atomic N adsorbed on β-Si3N4(0001) with 6.0 NH2 and 6.0 NH per nm², coverage 0.67 per nm², reacted: NH (with H from the surface, on N)
functional: HSE06-D3//r2SCAN+rVV10
remark: not checked against measurements; other products may be lower
reactive adsorption energy from the gas (negative if exothermic): -2.78 eV

CF2O* on Ir(211)
functional: rev-vdW-DF2
zero-point energy change on adsorption: -0.01 eV
net Bader charge on the adsorbate: -0.61 e
work function change on adsorption (one adsorbate per 1.09 nm²): 0.58 eV
highest harmonic wavenumber of the adsorbate: 1014 cm-1

bare monoclinic HfO2(-111), ordered monolayer of the amine C8H19N (R-NH2 → RNH2*, R = octyl)
functional: optB88-vdW on rev-vdW-DF2 geometries
remark: not checked against measurements; a small difference, which magnifies errors
reaction energy per added molecule (on going from 2.29 to 4.58 per nm², negative if favourable): -1.6 eV

H2_ad on the rhodium (111) facet already bearing Cp ligands at a surface density of 1.3 nm⁻², 1.57 nm² cell
functional: optB88-vdW//rev-vdW-DF2
remark: the same calculation in rev-vdW-DF2 missed its lab check on clean surfaces; it may split as it lands
adsorption energy (negative if bound): -0.33 eV

amorphous gallium zinc oxide with an atomic Ga:Zn ratio of 1:5, O atom (bonded to 1 Ga and 2 Zn; 3.13 Å from the defect) at an O vacancy (charge +2; the missing O was bonded to 1 Ga and 2 Zn; nearest metals Zn at 2.3 Å, Zn at 2.6 Å, Zn at 2.7 Å, Zn at 2.7 Å and Ga at 3.1 Å)
functional: HSE06 on r2SCAN geometries
remark: such values missed their lab check; a learned potential made the glass; includes a lasting rearrangement of the glass
quadrupole coupling C_Q of ¹⁷O: 4.79 MHz

ZrO2:Ti (6.25 cat%) in the monoclinic P21/c phase, clamped to the polar phase's (001) plane at -3% biaxial strain, in its own lowest orientation, one quasi-random Zr30Ti2O64 cell
functional: HSE06 on r2SCAN+rVV10 geometries
remark: not checked against measurements
highest filled level relative to the polar Pca21 film's (aligned at the anions): -0.12 eV
lowest empty level relative to the polar Pca21 film's (aligned at the anions): -0.04 eV

InGaZnO4 (amorphous), O atom (bonded to 1 In, 2 Ga and 1 Zn; 3.19 Å from the defect) at an O vacancy holding one H (charge -1; as H on metal; the missing O was bonded to 1 In, 1 Ga and 1 Zn; nearest metals In at 1.5 Å, Ga at 1.6 Å, Ga at 2.6 Å, Ga at 3.5 Å and Ga at 3.6 Å)
functional: HSE06 on r2SCAN geometries
remark: such values missed their lab check; a learned potential made the glass; the structure isn't a minimum in HSE06; metals trap two of the electrons, and in HSE06 such forms are almost never as stable as charge +1
quadrupole coupling C_Q of ¹⁷O: -2.17 MHz

dissociation of adsorbed SiI(CH3)2 into adsorbed Si(CH3)2 and I on Cu(111)
functional: optB88-vdW//rev-vdW-DF2
remark: the same calculation in rev-vdW-DF2 missed its lab check; an adsorbate has partly split
activation barrier from the adsorbed reactant: 0.00 eV

Y–Lu pair (neutral atoms, isolated), lowest electronic state found, spin-unrestricted
functional: scalar-relativistic r2SCAN
expectation value of S² (2.4 Å apart): 6.08
expectation value of S² (2.6 Å apart): 6.04

interstitial O in amorphous In-Zn oxide (In:Zn = 5:1), at a site where it rests at charge 0 as a peroxide ion, with O bonded to Zn at 2.05 Å, In at 2.30 Å, In at 2.37 Å, and O bonded to In at 2.12 Å, In at 2.23 Å, In at 2.39 Å
functional: HSE06 (relaxed in HSE06)
remark: a learned potential made the glass; not checked against measurements, and a related check on crystals missed; one site in one model; includes a lasting rearrangement of the glass
effective correlation energy U: 0.64 eV

SiH2I2 on Mo(110) with one threefold-hollow O per two surface Mo atoms in a (2×1) arrangement, coverage 0.89 per nm², reacted: split into SiH2 (on O) and 2 × I (on Mo), 2 I-Si bonds opened
functional: r2SCAN+rVV10
remark: not checked against measurements; other products may be lower
reactive adsorption energy from the gas (negative if exothermic): -3.15 eV

Co substituting for Al at the (211) twin boundary in θ-CuAl2, 1.36 solute atoms per nm²
functional: r2SCAN meta-GGA
remark: may include another fault beside the boundary
shortest Co-Al distance: 2.42 Å
shortest Co-Cu distance: 2.67 Å
expansion normal to the boundary, relative to the clean one: -0.05 Å

zinc-blende aluminium phosphide, W_Al, charge +1, 2 unpaired electrons, no free-carrier scattering, 1e20 defects/cm³
functional: HSE06 (partly with r2SCAN force constants) + T-matrix and Boltzmann transport
remark: the same calculation in r2SCAN missed its lab check on dopants that give free carriers; the defect's scattering is probably a little low; leaves out scattering by the defect's spin or reorientation
lattice thermal conductivity at 300 K (with only the defect's force-constant change): 84.1 W/(m K)

tetragonal (P42/nmc) Hf0.5Zr0.5O2, clamped to the polar phase's (011) plane at -3% biaxial strain, in its own lowest orientation, one quasi-random Hf16Zr16O64 cell
functional: r2SCAN meta-GGA
remark: not checked against measurements; the tetragonal cell is distorted, and is tetragonal only on average
mean optical permittivity: 4.65

gas-phase dissociative ionization e⁻ + SbCl2(OMe) → SbCl2 + OCH3⁺ (rearranged) + 2 e⁻
functional: B2GP-PLYP-D3(BJ)//ωB97X-D3(BJ)
remark: not checked against measurements
thermochemical threshold energy at 0 K: 10.33 eV

C (Fd-3m), La on C's site, charge +1, no free-carrier scattering, 1e20 defects/cm³
functional: HSE06 (partly with r2SCAN force constants) + T-matrix and Boltzmann transport
remark: the same calculation in r2SCAN missed its lab check on dopants that give free carriers; from a small supercell, whose images affect the defect strongly
reduction of the lattice thermal conductivity at 300 K: 85 %
added thermal resistivity at 300 K: 2.1 m K/kW

gas-phase ion-pair formation e⁻ + Bi(vinyl) → Bi⁺ + C2H3⁻ + e⁻
functional: r2SCAN-D4//ωB97X-D3(BJ)
remark: not checked against measurements; an atom's spin-orbit lowering may be too small
thermochemical threshold energy at 0 K: 9.06 eV

Ga,Ta-codoped polar orthorhombic Hf0.5Zr0.5O2 (Pca2₁) with 3.12% Ga and 3.12% Ta on the cation sites, stress-free, one quasi-random Hf15Zr15GaTaO64 cell, single domain, axis 1 the long one and 3 along the polarization as counted from fluorite
functional: r2SCAN+rVV10
remark: not checked against measurements
elastic constant C11: 367 GPa
elastic constant C22: 394 GPa
elastic constant C33: 389 GPa
elastic constant C23: 128 GPa
elastic constant C13: 106 GPa
elastic constant C12: 139 GPa

WN (Pm-3m), Mo migration by the interstitial mechanism
functional: r2SCAN meta-GGA
Bader charge of Mo (in the lowest state): 1.39 e
magnetic moment of Mo (in the lowest state): 0.0 μB
relaxation volume (in the lowest state): 7.8 Å³
shortest Mo-N distance (in the lowest state): 2.14 Å

bare silicon (001) wafer surface, 2×1 reconstructed, reaction SiHCl3(g) → SiCl3* + H* (dissociative adsorption) at the two atoms of one dimer (bare Ge and bare Ge), 2.36 nm² cell
functional: r2SCAN+rVV10
zero-point correction to the activation barrier (from the adsorbed state): -0.05 eV
zero-point correction to the transition-state energy (relative to the separated reactants): -0.04 eV
zero-point correction to the adsorption energy before reaction: 0.01 eV
zero-point correction to the reaction energy (from the separated reactants to the product): 0.00 eV

defect complex of an oxygen vacancy and an added nitrogen atom near the a-Al2O3/a-InGaZn4O7 heterointerface, 6.4 Å into the amorphous InGaZn4O7 from interface 1
functional: HSE06 hybrid DFT
remark: one site in one model; this method missed its lab check
isotropic N-14 hyperfine coupling of the atom with the most spin (charge state 0): 26.7 MHz

theta-aluminium oxide (C2/m), (Cl_O + V_O) complex, in the lowest form on its migration path
functional: r2SCAN meta-GGA
remark: not checked against measurements
lowest principal value of the elastic dipole (positive if it expands the crystal) (charge +3, Fermi level at the valence band top): 5.7 eV
middle principal value of the elastic dipole (positive if it expands the crystal) (charge +3, Fermi level at the valence band top): 12.8 eV
highest principal value of the elastic dipole (positive if it expands the crystal) (charge +3, Fermi level at the valence band top): 29.8 eV

dissociation of adsorbed CH2CHC into adsorbed CHCHC and H on Co(0001)
functional: RPBE//rev-vdW-DF2
remark: not checked against measurements
reaction energy (each species adsorbed separately): 0.05 eV

cyclo[CCH2CH2CHCHCH2CH2CH]* on Ru(0001)
functional: RPBE//rev-vdW-DF2
remark: the same calculation in rev-vdW-DF2 missed its lab check
formation energy (against CH4(g) and H2(g)): 9.32 eV